Simulation summary

formula & symmetry & system & functional & remark & result \\
\hline
Cd3Mg2ZnSe5Te & Cm & - & DFT-r2SCAN & doubtful & hole mass (harmonic mean over directions) 0.380 m_e \\
HfPo & P63/mmc & neutral V_Po, calculated in a cell of 36 atoms & EV93 & - & density of states within about 0.4 eV of the Fermi level 0.611 states/eV per atom \\
ordered Mg0.2Cd0.4Zn0.4S(010) surface & Imm2 & 7.9 Å thick & HISS+SOC & doubtful: it includes the strain energy of another functional's geometry & surface energy 0.50 J/m² \\
Y2FeNiGe4(010) surface & Amm2 & 10.2 Å thick & DFT-PBEsol & doubtful & net moment 0.10 μB per atom \\